Computed values

- CdZnSn2As4 (I-4, #82), P = 3 GPa: PBE0-1/3 theoretical minimum direct band gap 1.836 eV
- AgCuHgSiSe4 (I-4, #82): r²SCAN theoretical minimum direct band gap 0.172 eV
- PbSnSSe (R3m): HSE theoretical minimum direct band gap 0.257 eV
- Pb2CdSnTe4 (R-3m): HSE theoretical minimum direct band gap 0.914 eV